With MACE-MPA-0 (machine-learned potential), we obtain for KRbSeBr6 [P4_2/mmc, tetragonal] a ΔHf of -1.07 eV atom⁻¹.
With optB86b-vdW, we obtain for Pb4TiRuTa2O12 [I4/mmm, tetragonal] (remark: doubtful: it includes the strain energy of another functional's geometry) a ΔHf of -2.20 eV atom⁻¹.
With PBE+D3(BJ), we obtain for AgF2 [P4_2/mnm, tetragonal] a ΔHf of -1.07 eV atom⁻¹. As measured, AgF2 (Pbca) has a formation enthalpy of -86 kcal/mol (298 K).
Calculations on Fe3NiB2 [Fmm2] with PET-OMat-S (machine-learned potential) yield a ΔHf of -0.27 eV atom⁻¹.
Calculations on Zr5C2N3 [R-3m, rhombohedral] with PET-OMat-S (machine-learned potential) yield a ΔHf of -1.48 eV atom⁻¹.
Calculations on Cu2GaScO4 [P-3m1, trigonal] with SevenNet-0+D3(BJ) (machine-learned potential) yield a ΔHf of -1.87 eV atom⁻¹.
Calculations on ordered InP0.2As0.8 [I-4, tetragonal] with GGA-PBE (remark: doubtful: it includes the strain energy of another functional's geometry) yield a ΔHf of -0.22 eV atom⁻¹.
Calculations on ordered SrHf0.5Ti0.5O3 [Pmm2, orthorhombic] with r²SCAN yield a ΔHf of -3.59 eV atom⁻¹.
Calculations on ordered Ga0.4Al0.6P0.4As0.6 [R3m, rhombohedral] with GGA-PBE yield a ΔHf of -0.46 eV atom⁻¹.
Calculations on a two-dimensional (2D) nanosheet of CaI2 with r²SCAN (remark: doubtful: it includes the strain energy of another functional's geometry) yield a ΔHf of -2.02 eV atom⁻¹.
With GGA-PBEsol, we obtain for NiFe2 [P-3m1] a ΔHf of 0.06 eV atom⁻¹.
Calculations on ordered In0.6Ga0.4P0.8As0.2 [R3m, rhombohedral] with GGA-PBE yield a ΔHf of -0.28 eV atom⁻¹.
With PET-OMAD-S (machine-learned potential), we obtain for ScTiGa2 [Pmm2, orthorhombic] a ΔHf of -0.32 eV atom⁻¹.
With GGA-PBE, we obtain for CuAu-I-type MnPd a ΔHf of -0.27 eV atom⁻¹.
Calculations on rutile SnO2 [P4_2/mnm, tetragonal] with GGA-PBE yield a ΔHf of -1.62 eV atom⁻¹. In the lab, SnO2 (P42/mnm) shows a formation enthalpy of -138.8 kcal/mol (rutile).
Calculations on ZrV4N5 [Immm, orthorhombic] with r²SCAN yield a ΔHf of -1.28 eV atom⁻¹.